Computed values

Compound; Case; Method; Remark; Result
breaking of the In-N bond in a cluster model of InN, InCl2(H2O)-NHIn(OH)2(H2O), on reaction with HF2⁻ in the aqueous phase; 3 further explicit waters, etchant at 1 mol/L, a path on which the metal first binds the new group; ωB97M-V/C-PCM//B3LYP-D4; "this method missed its lab check; includes the metal's uptake of water; the metal may hold too few waters; forms with a further bridge, which can be much lower, were left out"; "G_rel of the reactant complex (RC) at 25 °C, with the infinitely separated reactants set to zero -69.6 kJ/mol; first transition-state free energy referenced to the reactants at infinite separation (indium–fluorine bond formation, 25 °C) -40.1 kJ/mol; relative Gibbs energy ΔG of the intermediate (bond uncleaved, incoming non-water group bound to the metal, 25 °C, separated reactants as zero) -89.6 kJ/mol; G(TS2) − G(separated reactants) for In–N bond breaking with H transfer at 25 °C -30.1 kJ/mol; relative free energy of the product complex (PC) at 25 °C, with the sum of the isolated reactants set to zero -116.5 kJ/mol"
aqueous cleavage of the Si-O bond of Si(OSi(OH)3)(OH)2-OSi(OH)3 (a cluster model of SiO2) by water (helped by H3PO4); 3 further explicit waters, etchant at 1 mol/L, associative path; ωB97M-V/C-PCM//B3LYP-D4; this method missed its lab check; "G_rel of the reactant complex (RC) at 25 °C, with the infinitely separated reactants set to zero 12.1 kJ/mol; Gibbs free energy of the intermediate (adduct) relative to the separated reactants at 25 °C 52.5 kJ/mol; ΔG‡ of TS2 (Si–O scission with 2 H transfers, 25 °C) measured from the separated reactants 78.3 kJ/mol; relative free energy of the product complex (PC) at 25 °C, with the sum of the isolated reactants set to zero 23.2 kJ/mol"
Si–Si bond cleavage in the silicon cluster model SiF3-SiH3 by OH⁻ in the presence of N(CH3)4⁺ in aqueous solution; 3 further explicit waters, etchant at 1 mol/L, its parts already together, associative path; LC-ωPBE-D3(BJ)/SMD//B3LYP-D4; this method missed its lab check; "G_rel of the reactant complex (RC) at 25 °C, with the infinitely separated reactants set to zero 28.6 kJ/mol; relative Gibbs energy of intermediate 1 (adduct, 25 °C, separated reactants = 0) -75.0 kJ/mol; relative Gibbs energy of TS2 (Si-Si cleavage, 25 °C, separated reactants = 0) 19.0 kJ/mol; ΔG(IM2) relative to isolated reactants (bond cleaved, new group on central atom, T = 25 °C) -3.9 kJ/mol; Gibbs energy ΔG of transition state 3 (involving 2 hydrogen transfers) at 25 °C referenced to the reactants at infinite separation 0.9 kJ/mol; relative free energy of the product complex (PC) at 25 °C, with the sum of the isolated reactants set to zero -177.8 kJ/mol"
the aqueous cleavage of the Si-N bond of SiF3-NHSiF3 (a cluster model of silicon nitride) by HF2⁻; 3 further explicit waters, etchant at 1 mol/L, associative path; r2SCAN-D4/SMD//B3LYP-D4; this method missed its lab check; "G_rel of the reactant complex (RC) at 25 °C, with the infinitely separated reactants set to zero 14.8 kJ/mol; first transition-state free energy referenced to the reactants at infinite separation (silicon–oxygen bond formation, 25 °C) 18.1 kJ/mol; relative Gibbs energy of intermediate 1 (adduct, 25 °C, separated reactants = 0) -30.3 kJ/mol; relative free energy at 25 °C of the adduct formed as the second intermediate, with the sum of the isolated reactants set to zero -32.2 kJ/mol; Gibbs energy ΔG at 25 °C of the third TS referenced to the separated reactants (Si–F bond formation accompanied by 2 hydrogen transfers) 3.8 kJ/mol; ΔG(INT3, adduct) vs. separated reactants at 25 °C -28.3 kJ/mol"
aqueous cleavage of the Si-Sb bond of Si(OH)3-SbH2 (a cluster model of antimony-doped silicon) by F⁻; 3 further explicit waters, etchant at 1 mol/L, associative path; DLPNO-CCSD(T)/CBS//B3LYP-D4 plus ωB97M-V/SMD solvation; this method missed its lab check; "G_rel of the reactant complex (RC) at 25 °C, with the infinitely separated reactants set to zero 21.4 kJ/mol; first transition-state free energy referenced to the reactants at infinite separation (silicon–fluorine bond formation, 25 °C) 43.3 kJ/mol; relative Gibbs energy of intermediate 1 (adduct, 25 °C, separated reactants = 0) 12.0 kJ/mol; ΔG(IM2) relative to isolated reactants (bond cleaved, new group on central atom, T = 25 °C) -23.3 kJ/mol; relative Gibbs energy of the third transition state (hydrogen transfer, 25 °C, separated reactants = 0) 7.4 kJ/mol; relative free energy of the product complex (PC) at 25 °C, with the sum of the isolated reactants set to zero -58.8 kJ/mol"
Si–O bond cleavage in the low-k organosilicate cluster model Si(CH3)(OH)2–OSi(OH)3 by HF2⁻ with NH4⁺ in aqueous solution; 3 further explicit waters, etchant at 1 mol/L, its parts already together, associative path; ωB97M-V/C-PCM//B3LYP-D4; this method missed its lab check; "G_rel of the reactant complex (RC) at 25 °C, with the infinitely separated reactants set to zero -0.3 kJ/mol; ΔG(separated reactants → TS1) for Si-F formation with 2 H transfers at 25 °C 60.7 kJ/mol; relative Gibbs energy of intermediate 1 (adduct, 25 °C, separated reactants = 0) 30.6 kJ/mol; Gibbs free energy change from the isolated reactants to the second transition state (hydrogen transfer) at 25 °C 50.8 kJ/mol; relative free energy at 25 °C of the adduct formed as the second intermediate, with the sum of the isolated reactants set to zero 44.0 kJ/mol; relative Gibbs energy of the third transition state (hydrogen transfer, 25 °C, separated reactants = 0) 52.8 kJ/mol"
H3PO4-mediated Si–O bond scission in the SiO2 model cluster SiF3-OSi(OH)3 in water; 2 further explicit waters, etchant at 1 mol/L, associative path; PBE0-D3(BJ)/SMD//B3LYP-D4; this method missed its lab check; "G_rel of the reactant complex (RC) at 25 °C, with the infinitely separated reactants set to zero 7.5 kJ/mol; first transition-state free energy referenced to the reactants at infinite separation (silicon–oxygen bond formation, 25 °C) 14.7 kJ/mol; relative Gibbs energy of intermediate 1 (adduct, 25 °C, separated reactants = 0) -2.9 kJ/mol; Gibbs free energy of TS2 (Si–O bond formation) relative to the separated reactants at 25 °C 29.0 kJ/mol; relative free energy at 25 °C of the adduct formed as the second intermediate, with the sum of the isolated reactants set to zero 21.0 kJ/mol; Gibbs energy ΔG of transition state 3 (involving 2 hydrogen transfers) at 25 °C referenced to the reactants at infinite separation 49.5 kJ/mol"
aqueous cleavage of the Si-N bond of SiCl(OH)2-NHSiH3 (a cluster model of nitride with leftover Cl) by HF with HCl; 3 further explicit waters, etchant at 1 mol/L, its parts already together, associative path; LC-ωPBE-D3(BJ)/SMD//B3LYP-D4; this method missed its lab check; "G_rel of the reactant complex (RC) at 25 °C, with the infinitely separated reactants set to zero 16.4 kJ/mol; first transition-state free energy referenced to the reactants at infinite separation (silicon–fluorine bond formation, 25 °C) 43.7 kJ/mol; Gibbs free energy of the intermediate (adduct) relative to the separated reactants at 25 °C -20.1 kJ/mol; Gibbs free energy of TS2 (Si–N bond cleavage) relative to the separated reactants at 25 °C 5.1 kJ/mol; relative free energy of the product complex (PC) at 25 °C, with the sum of the isolated reactants set to zero -60.9 kJ/mol"